Compound & Symmetry & Case & Functional & Remark & Result & lab value \\
\hline
Al4PAsSb2 & P-4m2, #115 & - & HSE06 & without LO-TO splitting & highest zone-center phonon frequency 407 cm-1 & - \\
Ag2CdSnSe4 & I-42m, #121 & - & PBEsol & without LO-TO splitting & highest zone-center phonon frequency 221 cm-1 & - \\
GaBNP & P3m1 & - & PBEsol & - & volume 12 Å³/atom & - \\
La2InNiB2N2 & P-4m2, #115 & - & r2SCAN & - & density 7.115 g/cm³; mean distance to the nearest neighbour 1.948 Å; lattice constant a 3.779 Å; lattice constant c 8.186 Å; mean distance from the In site to its 4 nearest neighbours 2.394 Å & - \\
W2RhAg & I4/mmm, #139 & - & MACE-MPA-0 (machine-learned potential) & without LO-TO splitting & highest zone-center phonon frequency 207 cm-1 & - \\
InGa2N2As & Imm2, #44 & - & PBEsol & - & volume 16 Å³/atom & - \\
Sc2ZnO4 & R3m & - & MACE-MPA-0 (machine-learned potential) & - & elastic constant C44 54.71 GPa; Poisson's ratio (Hill average) 0.332; longitudinal speed of sound in a polycrystal 7.311 km/s; transverse speed of sound in a polycrystal 3.666 km/s; elastic Debye temperature 526.1 K & - \\
NbOCl2Br & C2/m, #12 & at 8 GPa & PET-OMat-S+D3(BJ) (machine-learned potential) & without LO-TO splitting & highest zone-center phonon frequency 469 cm-1 & - \\
Ti2WB2 & P4/mbm, #127 & - & r2SCAN & - & phonon-limited resistivity at 300 K 12 μΩ cm & - \\
Fe5SiAs & P4/mmm & -3% biaxial strain in the (001) plane & LDA & - & computed band gap 0.0 eV & - \\
AgAuCuSbTe4 & P222, #16 & fixed AgAuCuVTe4 cell & r2SCAN & - & density of states within about 0.2 eV of the Fermi level 0.788 states/eV per atom & - \\
LaRh2PdB & P4/mmm, #123 & - & HSE12 & - & volume 16 Å³/atom & - \\
Zn2Hg4Se3S3 & P1, #1 & - & PBEsol & - & computed band gap 0.0 eV & - \\
Ta2MoSe4Te2 & P3m1, #156 & -3.6% [11-20] uniaxial strain & optB88-vdW & - & density of states within about 0.2 eV of the Fermi level 0.663 states/eV per atom & - \\
ZrNi2Cu & P4/mmm, #123 & - & PBEsol & without LO-TO splitting & highest zone-center phonon frequency 250 cm-1 & - \\
Sr2CdPbTe4 & P2/m, #10 & - & r2SCAN+rVV10 & doubtful: it includes the strain energy of another functional's geometry & formation energy -1.2 eV/atom & - \\
hcp Ru & P63/mmc & +2% uniaxial strain along [1-100] & r2SCAN & - & lattice constant a 2.739 Å; lattice constant c 4.249 Å; density 12.31 g/cm³; mean distance to the nearest neighbour 2.639 Å; shortest distance from Ru to its first shell of neighbours 2.639 Å; longest distance from Ru to its first shell of neighbours 2.739 Å & unstrained Ru (hcp, P63/mmc): a = 2.699, c = 4.273 Å, density = 12.41 g/cm³ (298 K) \\
TiSi2S6 & P-31m, #162 & - & MACE-MPA-0 (machine-learned potential) & - & shear modulus (Hill average) 38.79 GPa; Young's modulus (Hill average) 101.2 GPa; elastic constant C11 140.2 GPa; elastic constant C12 66.50 GPa; elastic constant C13 58.56 GPa; elastic constant C33 131.1 GPa & - \\
HfTaPd10 & C2/m, #12 & - & PET-MAD-S 1.6 (machine-learned potential) & - & transverse speed of sound in a polycrystal 2.277 km/s; elastic Debye temperature 304.8 K & - \\
Pd2AgGa2 & P-3m1, #164 & - & r2SCAN-L & - & density of states within about 0.2 eV of the Fermi level 0.358 states/eV per atom & - \\
BaMnAs & P4/nmm, #129 & - & HSE06 & doubtful: it relaxed to a cell whose proportions differ from the given one's by over 8% & volume 31 Å³/atom & - \\
TaNb2Ge6 & C222 & - & PBEsol & - & phonon-limited resistivity at 300 K 49 μΩ cm & - \\
Ag5Al & P4/mmm & -1.5% uniaxial strain along [100] & r2SCAN & - & lattice constant c 12.03 Å; density 9.310 g/cm³; mean distance to the nearest neighbour 2.821 Å; shortest distance from Ag to its first shell of neighbours 2.772 Å; longest distance from Ag to its first shell of neighbours 2.934 Å; mean transverse strain 0.526 % & - \\
LiHfPtTl & F-43m, #216 & - & B1WC & - & computed band gap 1.6 eV & - \\